Zr2TiGa in P4/mmm, on the lattice of Zr2TiSn | HSE12s (remark: doubtful) | mean carrier speed at the Fermi energy: 3.019 10⁵ m/s
MgCN2 in R-3m, +2% biaxial strain in the (11-20) plane, other dimensions held | optB86b-vdW | energy relative to the unstrained structure: 8.241 meV/atom | average in-plane stress (tensile positive): 6.017 GPa
MgPb₂SnSeS₃ in Pm | MACE-MPA-0 (machine-learned potential) | average volume per atom: 25.6 Å^3/atom
Pb4SnS4Se in R-3m, -2% biaxial strain in the (0001) plane | r²SCAN (remark: without LO-TO splitting) | highest phonon wavenumber at q = 0 (without LO–TO splitting): 238 cm⁻¹
VIr₃ in Pmmn | r²SCAN | λ_e-ph: 0.400 | 300 K electron mean free path: 6.389 nm
RbAs in Cmcm, in the CsAs lattice | TASK (remark: doubtful) | mean carrier speed at the Fermi energy: 3.460 10⁵ m/s
Ca2Mg2Au4AlGa in C222 | HSE06 | calculated band gap: 0.00 eV
Zn₃Se₂Te in I4̄m2 | PET-OMat-S+D3(BJ) (machine-learned potential) | heat of formation: -0.55 eV/atom